Computed values

triclinic Ca3Gd4NaNbO28Ta4Ti3 (#1)
functional: HSE06
computed least direct gap: 4.38 eV